Simulation summary

r2SCAN+rVV10 predicts that an orthorhombic (Pca2_1) HfO2(001) ferroelectric capacitor with Ti-terminated TiN(111) electrodes at zero bias (8 cation planes thick, rock-salt TiN strained to fit the film, abrupt single-domain model, polarization counted from cubic fluorite, with 1/2 O added and 1/2 H added for each outermost cation at its top interface, polarized toward the top interface, at the interface that the polarization points toward) (remark: not checked against measurements) has a distance between the film's outermost cation plane and the first electrode plane of 2.70 Å, an electrode rumpling (first atomic layer) of 0.24 Å, a QTAIM charge per unit area on the closer half of the electrode of 7.63 e/nm², a mean QTAIM charge of the outermost H atoms in the film of -0.69 e, a mean QTAIM charge of the outermost O atoms in the film of -1.33 e and a maximum height of the film's H atoms above its outermost cation plane of 1.76 Å. rev-vdW-DF2 predicts that (CH3)2NNH2(ads) → CH3N(CH2)NH2(ads) + H(ads) on Me-amd-precovered (2.5 nm⁻²) Ir(111) (1.61 nm² cell, Me-amd: N,N'-dimethylacetamidinate) has a transition-state C–H bond length for the bond being broken of 1.53 Å, a magnitude of the TS imaginary frequency with the slab atoms held fixed of 725 1/cm, a total net Bader charge of the adsorbed species in the TS geometry of 0.24 e and a zero-point vibrational energy correction to the forward reaction barrier of -0.13 eV. ωB97X-D3(BJ) gives the insertion CrO2Cl2(g) + SiCl2(g) → CrO2(SiCl3)Cl(g) (remark: a species has a lower, rearranged form) a ΔS_rxn at 298 K and 1 bar of -162.0 J/(mol K) and a change in zero-point energy on reaction of 4.6 kJ/mol. DFT-r2SCAN gives the Y–Ca complex (Y_Al–Ca_Al) in corundum (Al2O3) (charge -1) a net Bader charge of one oxygen atom located 1.2 Å from the centre of the defect of -1.55 e, a net Bader charge of one oxygen atom located 2.0 Å from the centre of the defect of -1.63 e, a net Bader charge of one oxygen atom located 2.1 Å from the centre of the defect of -1.64 e, a net Bader charge of one aluminum atom located 2.3 Å from the centre of the defect of 2.51 e, a net Bader charge of one aluminum atom located 2.5 Å from the centre of the defect of 2.51 e and a net Bader charge of one oxygen atom located 2.6 Å from the centre of the defect of -1.61 e. r2SCAN-D4/SMD//B3LYP-D4 predicts that the wet-etch step in which aqueous F⁻ together with NH4⁺ breaks the Si-O bond of Si(OSiH3)3-OSiH3 (cluster model for SiO2) (3 further explicit waters, etchant at 1 mol/L, its parts already together, associative path) (remark: this method missed its lab check) has a Gibbs energy of activation at 25 °C taken as the largest increase from the reactants or any preceding minimum of 75.1 kJ/mol and a decadic logarithm of the Eyring–Polanyi rate per bond in s⁻¹ at 25 °C with the pre-formed etchant complex at 1 mol dm⁻³ of -0.4. DFT-HSE06 predicts that the Zn–As complex (Zn_Ga–As_N) in GaN (charge 0, spin 1/2, about Cs symmetry, nucleus: N with 3 Ga at 1.92 to 1.93 Å and 1 Zn at 1.96 Å, 3.25 Å from the atom with the most spin, mean of 2 alike) has an a_iso(¹⁴N) of 7.72 MHz, a dipolar hyperfine coupling T of ¹⁴N (A∥ = A_iso + 2T) of 3.86 MHz, a quadrupolar coupling constant C_Q for nitrogen-14 of -0.69 MHz, an asymmetry parameter η of 0.55, a net spin within the atom's Voronoi cell of 0.071 electrons and a s-orbital spin population in the atom's PAW sphere of 0.004 electrons. PBEsol on r2SCAN geometries predicts that the O PKA in HfO2 (monoclinic baddeleyite structure, axes a < b < c, β = 99°, bonded to 3 Hf, 192-atom cell at 0 K, kicked about 3° off [010], 40° from pointing at a bonded neighbour, on a line that passes 1.2 Å from the O atom 2.5 Å ahead, one trajectory after a recoil of 22.6 eV) (remark: not checked against measurements) has an excess potential energy ΔE_pot over the pristine lattice at the trajectory's highest-energy snapshot of 14.88 eV. rev-vdW-DF2 on r2SCAN+rVV10 geometries predicts that the reaction W-O + H2S → W-SH + H-O of one molecule with one W-O bond in amorphous-phase WO3 (lowest found in a search over such bonds) (remark: the same calculation in r2SCAN+rVV10 missed its lab check on reaction energies; a learned potential made the glass; its cells are open ones, with large voids; the search is unsure in glasses with a metal; the attacked bond doesn't fully break) has a reaction energy ΔE referenced to the isolated molecule and the bare glass, negative if favorable of -0.93 eV. PBEsol ΔSCF on r2SCAN+rVV10 geometries gives a surface Pd atom (bonded to 9 Pd, and to Cl of the adsorbate; 0.1 Å above the adsorbate-free surface's top heavy atom; one of 7 alike) beside the adsorbed product of the step MoCl5 → MoCl4* + Cl* on clean (111) surface of palladium (coverage 0.95 per nm²) (remark: its lab check passed, but had no case like this; may be in another magnetic state; the product may have lower forms) a BE(Pd 3d5/2) relative to the Fermi edge with single-line experimental calibration of 334.93 eV and a Pd 3d5/2 CLS relative to the substrate component of -0.15 eV. PBEsol + Landauer transport predicts that Sn at the Σ9 (114)[1-10] symmetric tilt grain boundary in fcc Rh (substituting for Rh, 0.82 solute atoms per nm²) (remark: the same calculation in r2SCAN missed its lab check on pure metals' clean boundaries; may not be converged) has an increase in resistance-area product over the clean boundary of 0.050 fΩ m², a specific resistance (resistance × area) of 0.469 fΩ m², a mean reflection coefficient for electrons of 52.5 % and a Landauer conductance per unit area of 1.119 ×10¹⁵ S/m². r2SCAN on r2SCAN+rVV10 geometries predicts that an O atom (in H5O3Si2; bonded to 2 O) of the adsorbed product of the step O-SiH2(SiH3)* + O3 → O-SiH(SiH3)(OOOH)* (earlier: Si3H8 binds at O-H and loses SiH3 as SiH4) on α-cristobalite SiO2(101) with 4.9 Q³ silanols/nm² (coverage 0.61 per nm²) (remark: the product may have lower forms; less sure, as electrons probably drifted into a level that the hole pulls down) has an atoms-in-molecules (AIM) charge on O with the core vacancy present and its charge counted of 0.03 e and a Bader electron gain ΔN of the adsorbate in response to core ionization (overestimates the transferred charge) of 0.11. DFT-PBEsol predicts that a 6-atom Ag nanocluster on a bare rutile TiO2(110) support (unreacted with the surface) (remark: the same calculation in r2SCAN+rVV10 missed its lab check; depends on the slab's thickness) has an energy of the non-flat (heaped or upright) geometry referenced to the flat-lying geometry of -0.42 eV. ωB97M-V/SMD//B3LYP-D4 with no outer waters gives the aqueous species Au(NO3)2(H2O)2⁺ (square planar, singlet, ligand bound by 2 O; ligand, in any protonation state: nitrate) a Wiberg bond order of the Au–O bond to the ligand of 0.48 and a Wiberg bond order between Au and coordinated water of 0.34. r2SCAN+rVV10 predicts that a loss peak (mostly the antisymmetric C-H stretch of CH3 bonded to N; the higher in wavenumber of 2 such) in the infrared difference spectrum (after less before, reacting groups only, field normal to the surface, 20 cm-1 line width) of the step N-Hf(NH2)(NMe2)2* + NH3 → N-Hf(NH2)2(NMe2)* + HNMe2 (earlier: Hf(NMe2)4 binds at N-H and loses NMe2 as HNMe2, then NH3 replaces the grafted group's NMe2 with NH2, releasing HNMe2) on β-Si3N4(0001) with 6.0 NH2/nm² and 6.0 NH/nm² (1.5 nm² cell) (remark: such values missed their lab check in r2SCAN+rVV10; the product may have lower forms) has an ω_harm of 2959 1/cm. DFT-PBEsol predicts that O-vacancy-assisted migration of O-site Cl in bromellite (BeO) (path: the lowest for long-range travel within one plane, charge +3) (remark: the pair may not be bound; not checked against measurements) has an activation barrier for hopping of 2.40 eV. LAK on r2SCAN geometries gives an O atom (bonded to 2 Ga and 1 Zn; 2.18 Å from the defect) at interstitial H (charge +1; as a hydroxyl; nearest metals Zn at 2.3 Å, Ga at 2.4 Å, Zn at 2.8 Å, Ga at 3.0 Å and Ga at 3.1 Å) in amorphous GaZnO_x (Ga/Zn = 2/1) (remark: such values missed their lab check; a learned potential made the glass; the sign means little, as η is near 1) a ¹⁷O quadrupolar coupling constant C_Q of -4.14 MHz. RPBE//r2SCAN+rVV10 predicts that the reaction HF(g) → F(surface) + 1/2 H2(g) on F adsorbed on clean Au(100), coverage 17.8 nm⁻² (1.34 nm² cell) (remark: r2SCAN+rVV10 missed its lab check; a rebuilt layer, which a real surface needn't reach) has an integral reaction energy at this coverage, averaged from zero coverage of 1.34 eV. DFT-r2SCAN gives InGaZnO4 (R3m) with S on 1.56% of the O sites (7.7×10²⁰ cm⁻³) (crystal with Ga and Zn in separate layers, periodic array of neutral dopants, site beside 1 Ga and 3 Zn, at the undoped r2SCAN lattice, site symmetry 3m, no spin-orbit coupling) (remark: not checked against measurements; another form is close in energy, and other methods may prefer it) a theoretical minimum filled-to-empty band gap E_gap of the doped material across the Brillouin-zone sampling points of 1.591 eV. r2SCAN+rVV10//rev-vdW-DF2 predicts that NH2 adsorbed on (10-15)-oriented ruthenium after prior adsorption of 1.8 C₅H₅ groups per nm² (1.69 nm² cell) (remark: the same calculation in rev-vdW-DF2 missed its lab check on clean surfaces) has a formation energy w.r.t. NH3(g) + H2(g) of -1.20 eV. RPBE on r2SCAN geometries gives the recoil ejection of SiBr from the surface of H/Si(100)-(2×1) (1 H per dimer atom, then H → Br at 6.8 nm⁻²) (kick along the outward normal to the group SiBr as a whole, which has 3 Si-Si bonds to the surface and whose Si lies 2.10 Å below the highest atom, 1.18 nm² cell at 0 K) (remark: the same calculation in r2SCAN missed its lab check on differences between elements' cohesive energies) an energy to remove a neutral SiBr fragment to infinity without any relaxation of 5.21 eV. transition-state theory on RPBE gives an isolated Pt adatom at the A step of stepped Co(0001) (square microfacet) (remark: the same calculation in r2SCAN+rVV10 missed its lab check on barriers) a step-down hop rate per path at 25 °C of 5.6 s⁻¹, a step-down hop rate per path at 100 °C of 1100 s⁻¹, a step-down hop rate per path at 250 °C of 490000 s⁻¹ and a step-down hop rate per path at 400 °C of 1.4e+07 s⁻¹. LAK on r2SCAN+rVV10 geometries predicts that Sb-doped 2H-MoS2 (P63/mmc, 6.25% of S sites substituted, 2.3×10²¹ cm⁻³) (bulk layered crystal, periodic array of neutral dopants, at the undoped r2SCAN+rVV10 lattice, no spin-orbit coupling) (remark: not checked against measurements; its carriers are neither clearly free nor bound) has a Sb character of the CBM of 3.1 % and a minority-minus-majority spin splitting of the conduction band minimum (CBM) of 0.035 eV. RPBE//r2SCAN+rVV10 predicts that the etch step (*Ge)GeF3 + F(g) → *Ge• + GeF4(g) (F• breaking the last Ge-Ge back bond; once the site has reacted with 2 F2) on F-terminated Ge(111) with one F per top-layer Ge atom (1.25 nm² cell) (remark: not checked against measurements; an adsorbed atom starts beneath the surface) has an energy of the separated products relative to the separated reactants of -4.09 eV. harmonic transition-state theory on optB88-vdW//rev-vdW-DF2 predicts that the reaction SiH3CH3* → CH3* + SiH3* on Si-terminated tetragonal MoSi2(112) precovered with 6.5 Br per nm² (1.24 nm² cell) (remark: the same calculation in rev-vdW-DF2 missed its lab check on clean surfaces' barriers; the surface itself rearranges; the layer has a lower arrangement that the search missed; the layer rearranges into a higher form than its reference, and a lower one may exist) has a log10 of the forward rate coefficient in s⁻¹ at 200 °C of -15.5, a log10 of the forward rate coefficient in s⁻¹ at 300 °C of -11.0 and a log10 of the forward rate coefficient in s⁻¹ at 400 °C of -7.8. DD-PBE0 on HSE06 geometries gives vanadium (V, which isn't a vacancy) on Si's site next to a vacancy of Si in 4H-SiC in P63mc (4H polytype, charge -2, spin 1/2, on the hexagonal site of Si and the quasi-cubic site of Si, about C1 symmetry, nucleus: V with 4 C at 1.77 to 2.08 Å, part of the defect, 4.38 Å from the atom with the most spin) (remark: the ground state is unsure) a net spin within the atom's Voronoi cell of -0.038 electrons. DFT-r2SCAN predicts that a Si dangling bond (backed by two Si and one Ge, a model of the Pb1 centre) with added O near the interface of SiO2 on Si0.75Ge0.25(001) strained to Si (1.0 Å into the Si0.75Ge0.25 from interface 1) (remark: one site in one model; the site was built around H, so may be tight; a lower structure may be missing; the passivant also bonds to other atoms; its rebonding leaves an atom further out short of a bond; its depth differs with its charge; not checked against measurements) has an O binding energy at fixed charge state q = +1 (free-atom reference, positive = bound) of 7.26 eV, an O binding energy at fixed charge state q = 0 (free-atom reference, positive = bound) of 7.14 eV, an oxygen binding energy referenced to the free atom (Fermi energy at the Si0.75Ge0.25 valence-band maximum, positive if favourable) of 7.14 eV and a binding energy relative to an isolated O atom with the Fermi level at midgap of Si0.75Ge0.25 (positive = bound) of 7.14 eV. r2SCAN+rVV10 gives Zr-for-S substitution in a freestanding 2H-phase WS2 monolayer (remark: such values missed their lab check) a (+/0) donor level above the valence band of 0.14 eV, a donor ionization energy (+/0) of 1.83 eV and a CTL (+1/0) w.r.t. vacuum of -5.81 eV. r2SCAN with HSE06 band edges predicts that La replacing C in Si2CN4 in #41 (with chemical potentials relative to the elements of -5.03 eV for La and 0 eV for C) (remark: the host itself is unstable; the chemical potentials are unsure; not converged with the cell's size; not checked against measurements) has a defect formation energy at the valence band maximum (q = +1) of 3.62 eV, a defect formation energy at the valence band maximum (q = -1) of 8.05 eV and a defect formation energy at the valence band maximum (q = -2) of 12.59 eV. RPBE//rev-vdW-DF2 predicts that the RhCl(CO)2* + H* → Rh(CO)2* + HCl* step on the (110) surface of RhAl, Al/Rh-terminated and precovered with 11.9 H per nm² (1.01 nm² cell) (remark: the clean surface's value is doubtful) has a change in transition-state energy from the clean surface, with both energies relative to the gas of 0.40 eV. DFT-HSE06 gives O-deficient site (V_O) with added N close to the a-HfO2/a-InGaZn4O7 interface (2.7 Å into the amorphous InGaZn4O7 from interface 1) (remark: one site in one model; one charge is only metastable; the glass itself may hold the carrier; the defect moves or rebonds away from this site; includes a wider rearrangement of the stack; an unsure charge correction; its depth differs with its charge; this method missed its lab check) a +3/+2 trap level above the valence band edge of amorphous InGaZn4O7 of 2.78 eV. r2SCAN ΔSCF on r2SCAN+rVV10 geometries predicts that an S atom (bonded to 4 Mo of the surface) of reacted SF4 (split into S (on Mo) and 4 × F (on Mo)) on clean (110) surface of molybdenum (coverage 0.89 per nm²) (remark: not checked against measurements; other products may be lower) has a shift in S 2p3/2 core ionisation energy (binding energy plus adsorbate-free surface work function) relative to sulfur attached to 4 F in SF4 gas of -11.20 eV, a sulfur 2p3/2 chemical shift (initial-state part, relative to sulfur bonded to 4 F in SF4 vapour, after adding the work function of the surface without adsorbates) of -6.55 eV and a final-state (FS) term of the S 2p3/2 CLS (ref. S bound to 4 F in SF4 gas, adsorbate-free surface WF added) of -4.65 eV. ωB97M-V/C-PCM//B3LYP-D4 gives the H3PO4-aided breaking of the Si-Si bond by H2O under aqueous conditions in silicon modeled as the cluster SiH2(OH)-SiH3 (3 further explicit waters, etchant at 1 mol/L, an alternative to the lowest path found, associative path) (remark: this method missed its lab check) a Gibbs energy of activation at 25 °C taken as the largest increase from the reactants or any preceding minimum of 131.3 kJ/mol.